linear response in r2SCAN run on In3S4 (space group Fd-3m) finished: r2SCAN e-ph coupling parameter λ (incl. SOC correction, if any) = 1.47
linear response in r2SCAN run on Mg3NiSi3 (space group C2/m) finished: r2SCAN e-ph coupling parameter λ (incl. SOC correction, if any) = 0.42
linear response in r2SCAN run on Y2MgNi2 (space group P4/mbm, tetragonal), spin-orbit: if heavy finished: r2SCAN e-ph coupling parameter λ (incl. SOC correction, if any) = 0.42
linear response in r2SCAN run on Nd3Mg4In4 (space group Immm, orthorhombic) finished: r2SCAN e-ph coupling parameter λ (incl. SOC correction, if any) = 0.21
linear response in r2SCAN run on B2 RuAl (space group Pm-3m), spin-orbit: if heavy finished: r2SCAN e-ph coupling parameter λ (incl. SOC correction, if any) = 0.38
linear response in r2SCAN run on LaPd2Ga3 (space group P6/mmm, hexagonal) finished: r2SCAN e-ph coupling parameter λ (incl. SOC correction, if any) = 0.53
linear response in r2SCAN run on Ti5Be3 (space group P4/mmm) finished: r2SCAN e-ph coupling parameter λ (incl. SOC correction, if any) = 0.45
linear response in r2SCAN run on AlTi4N3 (space group P63/mmc) finished: r2SCAN e-ph coupling parameter λ (incl. SOC correction, if any) = 0.12